* BaMg6Sr [No. 38]: DFT-r2SCAN resistivity × MFP, worst axis 21.8 ×10⁻¹⁶ Ω m²
* Ca2NPtRu [No. 123]: DFT-r2SCAN resistivity × MFP, worst axis 12.6 ×10⁻¹⁶ Ω m²